* Sb2Se2Te (R-3m), Hf substituting for Sb, 1 in 14: SOGGA calculated largest E<sub>g</sub> near the Fermi energy 0.623 eV, calculated energy gap between occupied and unoccupied states 0.000 eV
* Ti2Si2MoC5 (P3m1), Hf substituting for Ti (site 1 of 2), 1 in 8: r²SCAN a 3.201 Å, unit-cell parameter c 13.61 Å, ⟨d<sub>NN</sub>⟩ (dopant site, 4-fold coordination) 2.134 Å, atomic volume change ΔΩ/Ω<sub>0</sub> 0.960 %
* intermetallic Rh<sub>3</sub>Ti (Pmmn): PBEsol density of states N(E) averaged over approximately E<sub>F</sub> ± 0.4 eV 1.000 states/eV per atom
* Y2Zr2N3 (C2/m), (001) surface, 11.1 Å film: LDA (remark: doubtful: it includes the strain energy of another functional's geometry) surface energy 1.98 J/m^2
* Sc<sub>3</sub>GaAlN<sub>5</sub> (scandium gallium aluminum nitride) (Imm2), (010) face, 4.4 Å film: HSE06 ionization potential 4.47 eV
* HfPdAgIn (F-43m), Cd substituting for In, 1 in 8: MS0 (remark: doubtful: it includes the strain energy of another functional's geometry) substitution energy 0.41 eV
* Mg4YPt2 (P42/mnm), (001) surface, 6.7 Å film: HSE06 workfunction 3.68 eV
* intermetallic Ta<sub>2</sub>MoFe (Fm-3m), (110) face, 8.8 Å film: LDA workfunction 4.85 eV
* Bi<sub>2</sub>MoO<sub>6</sub> (bismuth molybdenum oxide) (P4<sub>2</sub>/mnm), Sn substitutional on Bi (Sn<sub>Bi</sub>), 25% Sn: r²SCAN (remark: doubtful: the moment doesn't fit the electron count, so bands are partly filled on this k-mesh) net spin magnetisation per cell 0.875 μ_B, largest on-site spin moment 0.500 μ_B
* Sc4PtCu2Al (R-3m): PET-MAD-S 1.6 (machine-learned potential) formation energy -0.64 eV per atom
* Cs2LiAgTiTe4 (P2): PBEsol reciprocal of the direction-averaged inverse hole effective mass 1.209 m_0, ΔE<sub>mix</sub> vs. C222 Cs<sub>2</sub>Li<sub>2</sub>TiTe<sub>4</sub> and C222 Cs<sub>2</sub>Ag<sub>2</sub>TiTe<sub>4</sub> 0.965 meV per atom
* Zr<sub>2</sub>Ta<sub>3</sub>Si<sub>4</sub> (zirconium tantalum silicide) (P2<sub>1</sub>/c): PBEsol (remark: without LO-TO splitting) highest-frequency Γ mode without LO–TO splitting 463 1/cm
* K₂AuAsS₄ (P2₁/m), neutral vacancy on the K sublattice (V_K) (6-fold site), periodic cell with 32 atoms: r²SCAN average outward relaxation of the first-neighbor shell around the defect 0.081 Å, maximum change in position of a host atom 0.187 Å
* intermetallic WAu<sub>4</sub> (I4/m): PBEsol formation energy 0.37 eV per atom
* intermetallic ScNb<sub>2</sub>Rh<sub>9</sub> (P4/mmm), Pt substitutional on Rh (Pt<sub>Rh</sub>) (site 4 of 4), 5.56% Pt: mBEEF density of states N(E) averaged over approximately E<sub>F</sub> ± 0.4 eV 0.657 states/eV per atom
* intermetallic SrPdZnSn<sub>2</sub> (P4/nmm): rev-vdW-DF2 density of states N(E) averaged over approximately E<sub>F</sub> ± 0.2 eV 0.406 states/eV per atom
* intermetallic PdNi<sub>5</sub> (P-3m1), (10-10) face, 4.4 Å film: r²SCAN surface energy 2.16 J/m^2
* rocksalt scandium mononitride, Lu substitutional on Sc (Lu<sub>Sc</sub>), 1 in 16: r²SCAN a 4.514 Å, ⟨d<sub>NN</sub>⟩ (dopant site, 6-fold coordination) 2.292 Å, atomic volume change ΔΩ/Ω<sub>0</sub> 1.079 %
* GeSi<sub>10</sub>Sn<sub>3</sub> (Cm): LDA density of states N(E) averaged over approximately E<sub>F</sub> ± 0.4 eV 0.108 states/eV per atom
* Al<sub>3</sub>InP<sub>3</sub>Sb (R3m), (11-20) face, 6.1 Å film: HSE06 surface energy 0.76 J/m^2
* Li<sub>2</sub>SrSiO<sub>4</sub> (lithium strontium orthosilicate) (I-42m): r2SCAN-L calculated largest E<sub>g</sub> near the Fermi energy 5.547 eV, calculated energy gap between occupied and unoccupied states 5.547 eV
* CsRbNa2Cu2P2 (Pm): MACE-MPA-0 (machine-learned potential) transverse elastic wave velocity in the polycrystal 1.670 km/s, Debye temperature Θ<sub>D</sub> from the average sound velocity 182.8 K
* Li<sub>3</sub>NbO<sub>4</sub> (trilithium niobate) (I4/mmm), (100) face, 10.2 Å film: r²SCAN calculated energy gap 1.85 eV
* chalcopyrite BCuS<sub>2</sub>, Fe substitutional on Cu (Fe<sub>Cu</sub>), 1 in 8: r²SCAN net spin magnetisation per cell 3 μ_B, largest on-site spin moment 2.650 μ_B
* intermetallic FeBi<sub>2</sub> (I4/mcm): PET-OMat-S (machine-learned potential) cell volume per atom 23.7 A^3/atom
* intermetallic Pt<sub>2</sub>AgSn<sub>4</sub> (R-3m), neutral Pt on the Sn site (Pt<sub>Sn</sub>) (6-fold site), 28-atom cell, from the pure elements: SevenNet-0 (machine-learned potential) formation enthalpy 0.77 eV
* CdInPSe (R3m), (11-20) face, 8.4 Å film: r2SCAN+D4 electron affinity χ 4.01 eV
* Rh14CuAl (P4/mmm), neutral Cu-on-Rh antisite (site 2 of 5), 32-atom cell, from the pure elements: HSE06 (remark: doubtful: it includes the strain energy of another functional's geometry) formation enthalpy 0.64 eV
* Hf<sub>3</sub>Se<sub>9</sub>TeTi<sub>2</sub> (P3m1), neutral Hf vacancy (V<sub>Hf</sub>) (site 1 of 3), 45-atom cell: r2SCAN+D3(BJ) density of states N(E) averaged over approximately E<sub>F</sub> ± 0.4 eV 0.347 states/eV per atom
* La<sub>3</sub>Ni<sub>2</sub>Ge<sub>2</sub> (lanthanum nickel germanide) (Immm), (010) face, 8.6 Å film: r2SCAN+rVV10 surface energy 1.30 J/m^2
* ReFeP (rhenium iron phosphide), (010)-cut slab, about 8 Å thick, with Cr for the outermost Fe: r²SCAN (remark: doubtful) workfunction 4.42 eV
* intermetallic W<sub>4</sub>Ag (I4/m), Mg substitutional on Ag (Mg<sub>Ag</sub>), 1 in 5: HSE06 substitution energy -1.05 eV